1. anatase TiO₂ [I4₁/amd], nickel substitutional on titanium, charge -1, spin 1/2, about D2d symmetry, nucleus: Ni with 6 O at 1.85 to 1.99 Å, part of the defect and with the most spin: DFT-HSE06 (remark: transition-metal guests' couplings missed their lab check; much of the isotropic part may be the PAW potential's error; the orbital term is left out, and may be large) isotropic component of the nickel-61 hyperfine tensor 76.3 MHz
2. zinc-blende Si₀.₅Ge₀.₅, nickel substitutional on silicon, an ordered alloy, charge -1, spin 1/2, about Cs symmetry, nucleus: Ni with 4 Ge at 2.29 to 2.35 Å, part of the defect and with the most spin: r2SCAN on HSE06 geometries (remark: transition-metal guests' couplings missed their lab check; not the lowest state that a search found; not HSE06's ground state; much of the isotropic part may be the PAW potential's error; the orbital term is left out, and may be large) isotropic component of the nickel-61 hyperfine tensor 13.2 MHz